Calculated properties

The reaction O-H* + MoO2Cl2 → O-MoO2Cl* + HCl at a full inhibitor layer of (dimethylamino)dimethyl(octyl)silane (bound by SiMe2(nOct)(NMe2) + H* → SiC10H23* + C2H7N; 2.8 per nm²) on amorphous SiO₂ with 4.1 OH/nm² (1.45 nm² supercell) was studied in ωB97M-V//r²SCAN+rVV10 (remark: not checked against measurements; one patch of a glass that a learned potential made; the slab has a lower form), where its energy change of reaction from isolated reactants to adsorbed products equals 0.78 eV. Within transition-state theory on r²SCAN+rVV10, H2 adsorbed on a full inhibitor layer of (dimethylamino)dimethyl(octyl)silane (bound by SiMe2(nOct)(NMe2) → SiC12H28N* + ½ H2; 1.1 per nm²) on clean (100) surface of TiN (10 Pa gas pressure, 1.78 nm² cell) (remark: this method missed its lab check on layers' densities and losses; the reference surface relaxed to a lower form) is found to have a log₁₀ of the equilibrium fractional surface coverage of the undissociated molecule at 250 °C, reactions excluded of -9.7. The reaction Cu(hfac)2 → C10HCuF12O4* + H* (by C-H scission; Cu(hfac)2 = bis(hexafluoroacetylacetonato)copper) at a full inhibitor layer of (dimethylamino)trimethylsilane (bound by SiMe3(NMe2) → SiC5H14N* + ½ H2; 1.9 per nm²) on pristine Ru(0001) (1.57 nm² supercell) was studied in r²SCAN+rVV10 (remark: not checked against measurements; the inhibitors move aside, over an unknown barrier), where its energy change of reaction from isolated reactants to adsorbed products equals -1.13 eV. The reaction Cl* + HfCp(NMe2)3 → NMe2* + Hf(C5H5)Cl(NMe2)2 (HfCp(NMe2)3 = (cyclopentadienyl)tris(dimethylamido)hafnium) on (0001) surface of β-Si₃N₄ bearing 6.0 chlorine atoms and 6.0 NH groups per square nanometer (10 Pa gas pressure, 1.50 nm² cell) was studied in transition-state theory on r²SCAN+rVV10 (remark: this method missed its lab check on sticking probabilities), where its log10 of the net turnover frequency in s⁻¹ at 150 °C, neglecting competing reactions equals -32.8, its log10 of the net turnover frequency in s⁻¹ at 250 °C, neglecting competing reactions equals -27.7, its log10 of the net turnover frequency in s⁻¹ at 350 °C, neglecting competing reactions equals -24.3 and its log10 of the net turnover frequency in s⁻¹ at 450 °C, neglecting competing reactions equals -21.8.